First-principles data

- Cu$_2$TiO$_4$ (space group C2/c): r2SCAN+U+rVV10 site magnetic moment (max.) 0.64 μB, magnetization 0.00 T, energy by which FM order is favored over the best competing order -62 meV per magnetic atom
- Sc$_2$VCr$_2$Ge$_4$ (space group Pnma): DFT (r2SCAN) site magnetic moment (max.) 2.86 μB, magnetization 0.00 T, spin polarization ratio at the Fermi energy (absolute value) 0.00 %